Simulation summary

Crystal & Space group & Case & Theory & Result \\
\hline
AlSb & - & B interstitial (B(i)) & r2SCAN+rVV10 & B–Al nearest-neighbour bond length for charge -1 2.11 Å \\
zinc-blende AlP & F-43m & B on P's site & DD-RSH-CAM & B–Al nearest-neighbour bond length for charge 0 2.17 Å; off-center distance of the B dopant, charge state 0 0.10 Å; B–Al nearest-neighbour bond length for charge -1 2.11 Å; off-center distance of the B dopant, charge state -1 0.08 Å; B–Al nearest-neighbour bond length for charge -2 2.07 Å; off-center distance of the B dopant, charge state -2 0.02 Å \\